DFT results

- Zn2CuY3Mg3 (10-10) surface (space group #189), film 6.4 angstroms in thickness: r2SCAN meta-GGA electronic DOS in a window of about ±0.2 eV centered on the Fermi energy 1.032 states/eV per atom
- L12 Ni3Ge, Cu(Ge), 1 out of 8: r2SCAN meta-GGA electronic DOS in a window of about ±0.4 eV centered on the Fermi energy 0.686 states/eV per atom, DOS spin polarization near E_F -33.19 %, total spin moment m_s of the cell 4.281 μB, maximum local spin moment 0.233 μB
- AlGaPd2Mg4 (11-20) surface (space group #187), film 6.6 angstroms in thickness: DFT (PBEsol) electronic DOS in a window of about ±0.2 eV centered on the Fermi energy 0.436 states/eV per atom
- IrSbS (space group #29): HSE06 hybrid DFT calculated band gap E_g 1.79 eV
- In3Ti2 (space group #83), Ta(Ti), 1 out of 12: r2SCAN meta-GGA length of lattice vector a 6.756 Å, lattice constant c 4.324 Å, ⟨d⟩ from the doped site to its 12 NNs 3.030 Å, relative change in volume per atom -0.005 %
- GeSi3C3Sn (space group P1), As substituting for C (site 6 of 6), 1 in 12: HISS electronic DOS in a window of about ±0.4 eV centered on the Fermi energy 0.100 states/eV per atom
- GaIn3As4 (space group #115), As(i)×, 32-atom cell, μ_i = μ_i(pure element): r2SCAN meta-GGA defect formation enthalpy ΔH_f 2.86 eV
- TeSe5 (100) surface (space group #5), film 5.3 angstroms in thickness: HSE06@PBE conduction band minimum below the vacuum level 5.25 eV